Simulation summary

With DD-r²SCANH, we obtain for trirutile zinc tantalate (-1.5% uniaxial strain along [001]) a theoretical smallest direct gap of 5.052 eV. In the lab, unstrained ZnTa2O6 (Pbcn) shows a band gap of 4.36 eV.

With DFT (PBEsol), we obtain for ordered Ba0.5Ca0.5Si2 (space group P-3m1, #164) a lowest optical phonon at the zone centre (negative if imaginary) of 102.3 cm⁻¹, a resistivity from phonons at 300 K (in the basal plane) of 19.39 μΩ cm, a resistivity from phonons at 300 K (along c) of 44.66 μΩ cm, an electron-phonon coupling constant λ of 0.304 and an electrons' mean free path at 300 K of 10.57 nm.

With DFT-LDA, we obtain for SrGe2Br6 (space group C2/m, #12) a theoretical band gap of 2.34 eV.

Calculations on ordered Sc0.75Al0.25N (space group C2/m, #12) with PET-MAD-S 1.6 (machine-learned potential) yield a volume of 10.6 Å³/atom.

With SevenNet-l3i5 (machine-learned potential), we obtain for AgBiO2 (space group C2/m) a volume of 19.2 Å³/atom.

Calculations on Li2MgGeSe3S (space group P1, #1) with r2SCAN meta-GGA yield a mean electronic relative permittivity of 4.644 and a long-wavelength refractive index (mean over directions) of 2.155.

Calculations on calcium metavanadate (space group C2/m, #12) with DFT (PBEsol) yield an elastic Debye temperature of 388.3 K.

With HSE06 hybrid DFT, we obtain for CuPtF6 (copper platinum fluoride) (space group R-3, #148) a largest spin moment on one atom of 0.872 μB.

With HSE06 hybrid DFT, we obtain for chalcopyrite beryllium silicon nitride (space group I-42d, #122) (+1.5% biaxial strain in the (100) plane, other dimensions held) a theoretical smallest direct gap of 4.903 eV.

Calculations on KRb3Pd2H4 (space group Amm2) (-1.6% uniaxial strain along [010]) with DD-RSH-CAM yield a theoretical smallest direct gap of 2.639 eV.

Calculations on barium zirconium trisulfide (space group Cmmm, #65) with HSE06 hybrid DFT yield a volume of 25.4 Å³/atom.

With PET-OMat-S (machine-learned potential), we obtain for Ca2Cu2In intermetallic (space group Immm, #71) a shear modulus (Hill average) of 20.98 GPa, a Young's modulus (Hill average) of 54.73 GPa, a Poisson's ratio (Hill average) of 0.304, a longitudinal speed of sound in a polycrystal of 3.981 km/s, a transverse speed of sound in a polycrystal of 2.112 km/s and an elastic Debye temperature of 248.1 K.